the reaction CHCCHCCHCHO* + O* → CHCCHCCHCO* + OH* on Ru(0001) by r²SCAN+rVV10//rev-vdW-DF2 (remark: the same calculation in rev-vdW-DF2 missed its lab check) => ΔE‡ from the separately adsorbed reactants 1.74 eV
the reaction MoOF4* + AlH2* → MoOF3* + AlH2F* on Mo(110) by rev-vdW-DF2 (remark: this method missed its lab check) => ΔE‡ from the separately adsorbed reactants 0.28 eV
reaction NiCl2* + SiCl3* → NiCl* + SiCl4* on Ni-terminated δ-Ni2Si(100) (axes b < a < c) by RPBE//rev-vdW-DF2 (remark: further bonds break past the saddle) => ΔE‡ from the separately adsorbed reactants 1.40 eV
conversion of adsorbed CH2CHCHCO and adsorbed oxygen into adsorbed CHCHCHCO and adsorbed OH on Rh(111) by optB88-vdW//rev-vdW-DF2 (remark: the same calculation in rev-vdW-DF2 missed its lab check) => ΔE‡ from the separately adsorbed reactants 1.70 eV
HI* + O* → OH* + I* step on the Si-terminated (111) facet of CoSi2 by optB88-vdW//rev-vdW-DF2 (remark: the same calculation in rev-vdW-DF2 missed its lab check) => ΔE‡ from the separately adsorbed reactants 0.06 eV
reaction Ti(N(CH3)2)2Cl* + AlH(CH3)2Cl* → Ti(N(CH3)2)2(CH3)Cl* + AlH(CH3)Cl* on Al-terminated γ-TiAl(110) by rev-vdW-DF2 (remark: this method missed its lab check; a bond is so stretched that an adsorbate may be little more than its pieces; a lower path, on which other bonds change too, may exist; the barrier may be far too high, as the path may not begin at the reactant's lowest pose) => ΔE‡ from the separately adsorbed reactants 1.49 eV
elementary step WOF4* + SiCl3* → WOF3* + SiCl3F* on Si-terminated tetragonal WSi2(112) by RPBE//rev-vdW-DF2 (remark: further bonds break past the saddle) => ΔE‡ from the separately adsorbed reactants 1.33 eV
reaction IrCp(CO)2* + O* → Ir(cyclo[CCHCHCHCH])(CO)2* + OH* on Ir(111) by optB88-vdW//rev-vdW-DF2 (remark: the same calculation in rev-vdW-DF2 missed its lab check) => ΔE‡ from the separately adsorbed reactants 1.27 eV
the reaction MoF5* + H* → MoF4* + HF* on Si-terminated tetragonal MoSi2(112) by optB88-vdW//rev-vdW-DF2 (remark: the same calculation in rev-vdW-DF2 missed its lab check; only an estimate, as no saddle converged; further bonds break past the saddle) => ΔE‡ from the separately adsorbed reactants 1.71 eV
Al(C2H5)3* + RhCl3* → Al(C2H5)3Cl* + RhCl2* on RhAl(110) (Al/Rh termination) by optB88-vdW//rev-vdW-DF2 (remark: the same calculation in rev-vdW-DF2 missed its lab check; only an estimate, as no saddle converged) => ΔE‡ from the separately adsorbed reactants 0.59 eV
conversion of adsorbed CH3N(CH)CHCN(CH3)CH3 and adsorbed oxygen into adsorbed CH3N(CH)CHCN(CH2)CH3 and adsorbed OH on Co(0001) by rev-vdW-DF2 (remark: this method missed its lab check) => ΔE‡ from the separately adsorbed reactants 1.30 eV
AlCl2* + CuCl* -> AlCl3* + Cu* on Al-terminated θ-CuAl2 (001) by optB88-vdW//rev-vdW-DF2 (remark: the same calculation in rev-vdW-DF2 missed its lab check) => ΔE‡ from the separately adsorbed reactants 0.45 eV